Crystal	Case	Theory	Remark	d33 [pm/V]	d31 [pm/V]	d15 [pm/V]	Effective d33,f of a film clamped by its substrate, along c [pm/V]
wurtzite GaN co-doped with Ca (4.17% of cation sites) and Ti (4.17% of cation sites)	single-domain, fully relaxed Ga44Ca2Ti2N48 supercell, one special quasi-random structure	DFT (LDA)	the same calculation in r2SCAN+rVV10 missed its lab check	3.6	-1.8	-3.6	2.55
La-doped wurtzite GaN with La on 33.3% of cation sites	single-domain, fully relaxed Ga32La16N48 supercell, one special quasi-random structure	DFT-PBEsol	the same calculation in r2SCAN+rVV10 missed its lab check	16.8	-11.1	-23.6	5.70